[r²SCAN] amorphous In-Ga-Zn oxide (In:Ga:Zn = 1:1:4), O atom (bonded to 1 In and 2 Zn; 3.64 Å from the defect) at an O vacancy with one H 3.6 Å away (charge -1; as H on metal; the missing O was bonded to 2 In and 2 Zn; the metals nearest to the vacant site are In at 1.8 Å, In at 2.1 Å, Zn at 2.3 Å, Zn at 2.4 Å and In at 3.5 Å) (remark: not checked against measurements; a learned potential made the glass; it may ionize in a larger cell; metals trap two of the electrons, and in HSE06 such forms are almost never as stable as charge +1; without the cell's charged background, about 0.2 eV higher per unit of positive charge; with the core hole its sign may differ): O 1s XPS binding energy shift (initial-state approximation) referenced to the mean of all O sites in the defect-free film = -0.91 eV, O 1s binding energy shift in the initial-state approximation, relative to the same atom without the defect = -0.29 eV
[r²SCAN] amorphous In-Ga-Zn oxide (In:Ga:Zn = 1:3:2), O atom (bonded to 2 Ga and 1 Zn; 3.50 Å from the defect) at an O vacancy holding two H (charge +2; as one H on metal and a hydroxyl; the missing O was bonded to 1 Ga and 3 Zn; nearest metals Zn at 1.8 Å, Zn at 1.9 Å, Ga at 2.2 Å, Zn at 2.9 Å and Ga at 3.3 Å) (remark: not checked against measurements; a learned potential made the glass; without the cell's charged background, about 0.2 eV higher per unit of positive charge; with the core hole its sign may differ): O 1s XPS binding energy shift (initial-state approximation) referenced to the mean of all O sites in the defect-free film = 0.29 eV, O 1s binding energy shift in the initial-state approximation, relative to the same atom without the defect = 0.08 eV
[r²SCAN] amorphous In-Zn oxide (In:Zn = 2:1), O atom (bonded to 3 In and 1 Zn; 2.79 Å from the defect) at an O vacancy (charge +2; the missing O was bonded to 2 In and 2 Zn; nearest metals Zn at 2.0 Å, In at 2.2 Å, Zn at 2.3 Å, In at 2.4 Å and In at 3.6 Å) (remark: not checked against measurements; a learned potential made the glass; includes a lasting rearrangement of the glass; without the cell's charged background, about 0.2 eV higher per unit of positive charge; with the core hole its sign may differ): O 1s XPS binding energy shift (initial-state approximation) referenced to the mean of all O sites in the defect-free film = 0.59 eV, O 1s binding energy shift in the initial-state approximation, relative to the same atom without the defect = 0.24 eV
[r²SCAN] a-Ga-Zn-O (cation ratio Ga:Zn = 5:1), O atom (bonded to 3 Ga; 2.49 Å from the defect) at interstitial H (charge -1; as a hydroxyl; nearest metals Zn at 2.5 Å, Ga at 2.5 Å, Ga at 2.5 Å, Ga at 2.6 Å and Ga at 2.8 Å) (remark: not checked against measurements; a learned potential made the glass; metals trap two of the electrons; includes a lasting rearrangement of the glass; without the cell's charged background, about 0.2 eV higher per unit of positive charge; with the core hole its sign may differ): O 1s XPS binding energy shift (initial-state approximation) referenced to the mean of all O sites in the defect-free film = -0.09 eV, O 1s binding energy shift in the initial-state approximation, relative to the same atom without the defect = -0.55 eV
[r²SCAN] In2O3 with an amorphous structure, O atom (of a hydroxyl; neighbours In at 2.17 Å (which has 4 O), In at 2.19 Å (6 O); H at 0.975 Å; 0.97 Å from the defect) at interstitial H (charge -1; as a hydroxyl; nearest metals In at 2.5 Å, In at 2.6 Å, In at 2.7 Å, In at 2.9 Å and In at 3.0 Å) (remark: not checked against measurements; a learned potential made the glass; it may ionize in a larger cell; metals trap two of the electrons, and in HSE06 such forms are almost never as stable as charge +1; without the cell's charged background, about 0.2 eV higher per unit of positive charge; with the core hole its sign may differ): O 1s XPS binding energy shift (initial-state approximation) referenced to the mean of all O sites in the defect-free film = 0.70 eV, O 1s binding energy shift in the initial-state approximation, relative to the same atom without the defect = 1.47 eV
[r²SCAN] a-In-Zn-O (cation ratio In:Zn = 1:2), O atom (bonded to 3 In and 1 Zn; 3.78 Å from the defect) at an O vacancy holding one H (charge -1; as H on metal; the missing O was bonded to 3 In and 1 Zn; nearest metals In at 2.2 Å, In at 2.2 Å, Zn at 2.3 Å, In at 2.3 Å and In at 3.1 Å) (remark: not checked against measurements; a learned potential made the glass; it may ionize in a larger cell; metals trap two of the electrons, and in HSE06 such forms are almost never as stable as charge +1; without the cell's charged background, about 0.2 eV higher per unit of positive charge; with the core hole its sign may differ): O 1s XPS binding energy shift (initial-state approximation) referenced to the mean of all O sites in the defect-free film = -0.28 eV, O 1s binding energy shift in the initial-state approximation, relative to the same atom without the defect = -0.08 eV
[r²SCAN] a-In-Ga-O (cation ratio In:Ga = 1:5), O atom (bonded to 3 Ga; to 4 Ga without the defect; 2.08 Å from the defect) at an O vacancy (charge 0; the missing O was bonded to 3 Ga; nearest metals Ga at 1.7 Å, Ga at 2.2 Å, Ga at 2.2 Å, Ga at 3.4 Å and Ga at 3.5 Å) (remark: not checked against measurements; a learned potential made the glass; includes a lasting rearrangement of the glass; with the core hole its sign may differ): O 1s XPS binding energy shift (initial-state approximation) referenced to the mean of all O sites in the defect-free film = 0.62 eV, O 1s binding energy shift in the initial-state approximation, relative to the same atom without the defect = 0.36 eV
[r²SCAN] amorphous Ga-Zn oxide (Ga:Zn = 1:5), O atom (of a hydroxyl; neighbours Zn at 1.99 Å (which has 4 O), Zn at 2.03 Å (4 O), Zn at 2.31 Å (5 O); H at 0.966 Å; 0.97 Å from the defect) at an O vacancy holding two H (charge +2; as one H on metal and a hydroxyl; the missing O was bonded to 4 Zn; nearest metals Zn at 1.9 Å, Zn at 1.9 Å, Zn at 2.3 Å, Zn at 2.9 Å and Zn at 3.1 Å) (remark: not checked against measurements; a learned potential made the glass; without the cell's charged background, about 0.2 eV higher per unit of positive charge; with the core hole its sign may differ): O 1s XPS binding energy shift (initial-state approximation) referenced to the mean of all O sites in the defect-free film = 0.68 eV, O 1s binding energy shift in the initial-state approximation, relative to the same atom without the defect = 1.25 eV
[r²SCAN] a-In-Ga-O (cation ratio In:Ga = 1:1), O atom (bonded to 1 In and 2 Ga; 3.56 Å from the defect) at an O vacancy holding two H (charge 0; as two H on metals; the missing O was bonded to 3 In and 1 Ga; nearest metals In at 1.9 Å, In at 2.1 Å, Ga at 2.4 Å, In at 2.5 Å and In at 3.9 Å) (remark: not checked against measurements; a learned potential made the glass; with the core hole its sign may differ): O 1s XPS binding energy shift (initial-state approximation) referenced to the mean of all O sites in the defect-free film = -0.15 eV, O 1s binding energy shift in the initial-state approximation, relative to the same atom without the defect = 0.10 eV
[r²SCAN] a-In-Zn-O (cation ratio In:Zn = 1:5), O atom (bonded to 1 In and 3 Zn; 3.96 Å from the defect) at interstitial H (charge +1; as a hydroxyl; nearest metals Zn at 2.3 Å, Zn at 2.4 Å, In at 2.5 Å, In at 2.7 Å and Zn at 2.9 Å) (remark: not checked against measurements; a learned potential made the glass; without the cell's charged background, about 0.2 eV higher per unit of positive charge; with the core hole its sign may differ): O 1s XPS binding energy shift (initial-state approximation) referenced to the mean of all O sites in the defect-free film = 0.17 eV, O 1s binding energy shift in the initial-state approximation, relative to the same atom without the defect = 0.15 eV
[r²SCAN] a-Ga-Zn-O (cation ratio Ga:Zn = 1:1), O atom (bonded to 2 Ga and 1 Zn; 2.72 Å from the defect) at an O vacancy holding two H (charge 0; as two H on metals; the missing O was bonded to 2 Ga and 1 Zn; nearest metals Ga at 1.7 Å, Ga at 2.0 Å, Zn at 2.4 Å, Zn at 3.0 Å and Zn at 3.3 Å) (remark: not checked against measurements; a learned potential made the glass; with the core hole its sign may differ): O 1s XPS binding energy shift (initial-state approximation) referenced to the mean of all O sites in the defect-free film = -0.81 eV, O 1s binding energy shift in the initial-state approximation, relative to the same atom without the defect = -0.13 eV
[r²SCAN] amorphous indium gallium zinc oxide with an atomic ratio of In:Ga:Zn = 2:3:1, O atom (bonded to 2 Ga and 1 Zn; 3.77 Å from the defect) at interstitial H (charge -1; as H on metal; nearest metals Ga at 1.6 Å, Ga at 2.3 Å, Ga at 2.5 Å, Ga at 2.7 Å and Ga at 3.0 Å) (remark: not checked against measurements; a learned potential made the glass; usually not the lowest form at this charge; without the cell's charged background, about 0.2 eV higher per unit of positive charge; with the core hole its sign may differ): O 1s XPS binding energy shift (initial-state approximation) referenced to the mean of all O sites in the defect-free film = -0.08 eV, O 1s binding energy shift in the initial-state approximation, relative to the same atom without the defect = -0.01 eV